DFT (PBEsol) predicts that Cu5Si (P-62m) has an E_form of -0.09 eV per atom.
DFT (PBEsol) predicts that Ag5Al2 (C2/c) has an E_form of -0.10 eV per atom.
hybrid DFT (HSE06) gives Cd4GeSTe4 (I4mm) (remark: doubtful: it includes the strain energy of another functional's geometry) an E_form of -0.36 eV per atom.
DFT (PBEsol) gives ZnZrF6 (P-31c) an E_form of -3.20 eV per atom.